gray selenium (Se), -1.6% isotropic strain within the (10-10) plane
functional: PBE+D3(BJ)
remark: without LO-TO splitting
highest optical phonon frequency at Γ: 208 1/cm
experiment: unstrained Se (trigonal, P3121): highest zone-centre phonon = 237 cm⁻¹ (A1 mode, Raman scattering)

HfSiGe2 (space group P-4m2)
functional: PBEsol
density of states within about 0.2 eV of the Fermi energy: 0.471 states/eV per atom
mean magnitude of the group velocity on the Fermi surface: 3.181 10⁵ m/s

WSiC2 (space group P3m1)
functional: r²SCAN
ΔE_f: 0.14 eV per atom

LiPSe2 (space group Cc), +2.4% biaxial strain in the (100) plane, other dimensions held
functional: HSE06@PBE
calculated lowest direct bandgap: 1.910 eV